With optB88-vdW//rev-vdW-DF2, we obtain for the reaction N2H4* → NH2NH* + H* on Mo(110) precovered with 2.3 (EtCp) per nm² (1.75 nm² cell) (remark: the same calculation in rev-vdW-DF2 missed its lab check on clean surfaces' barriers; any barrier to entering the layer is left out) a transition-state energy referenced to the vapour-phase reactant of -0.44 eV.
Calculations on hydroxylated α-Al2O3(1-102), with 4.1 terminal OH and 4.1 bridging OH per nm², after adsorbing 4.9 HCl per nm² (1.22 nm² cell) with r2SCAN+rVV10 (remark: the starting surface has a lower form) yield a mean Bader charge before modification of surface Al bonded to 1 Cl of the added atoms of 2.58 e, a post-modification mean Bader charge of surface Al bound to 1 added Cl of 2.58 e, a ⟨d(Al–O)⟩ of the intact back bonds before modification for surface Al bonded to 1 of the added Cl atoms of 1.884 angstrom and a mean bond distance from surface Al carrying 1 added Cl to its back-bonded O neighbours, intact bonds, after modification of 1.921 angstrom.
With rev-vdW-DF2, we obtain for the reaction 8 ZrCpCl3(g) + SiCl4(g) + 20/3 H2(g) → ZrSi(s) + 7 ZrCl4(g) + 20/3 C2H4(g) + 40/3 C2H2(g) (remark: this method missed its lab check, putting depositions too far uphill) an electronic reaction energy ΔE_r of 35.11 eV, a Gibbs reaction energy at 200 °C, all gases at 1 bar each of 24.40 eV, a Gibbs reaction energy at 300 °C, all gases at 1 bar each of 22.28 eV and a Gibbs reaction energy at 400 °C, all gases at 1 bar each of 20.16 eV.
Calculations on Al_C–Ge_C in diamond (carbon) (global-minimum configuration found for each charge state) with DD-r2SCAN (remark: the pair may not be bound) yield a (0/-1) defect level above the top of the valence band of 3.29 eV, a pressure coefficient of ε(0/-1) − E_V of 10 meV/GPa and a pressure coefficient of E_C − ε(0/-1) of -5 meV/GPa.